Calculated properties

Y3InN4 (R-3m) | PBEsol | formation energy from the elements -1.4 eV per atom
orthorhombic ZrTiMo2Si4 (zirconium titanium molybdenum silicide) (Pmm2, #25) | r2SCAN | formation energy from the elements -0.3 eV per atom
trigonal GaSbO4 (P3121, #152) | LDA (remark: doubtful: it includes the strain energy of another functional's geometry) | formation energy from the elements -1.4 eV per atom
HfGeO4 (Pmn21) | r2SCAN (remark: doubtful: it includes the strain energy of another functional's geometry) | formation energy from the elements -2.8 eV per atom
tetragonal Zr2WC3 (zirconium tungsten carbide) (I4/mmm, #139) | AM05 (remark: doubtful: it includes the strain energy of another functional's geometry) | formation energy from the elements -0.5 eV per atom
monoclinic Hf2ZrTi2N5 (hafnium zirconium titanium nitride) (Cm, #8) | PBE | formation energy from the elements -1.7 eV per atom
rhombohedral ScYN2 (scandium yttrium nitride) (R-3m, #166) | r2SCAN | formation energy from the elements -2.1 eV per atom
trigonal In4Te2SeS (P3m1, #156) | PBE+D3(BJ) | formation energy from the elements -0.4 eV per atom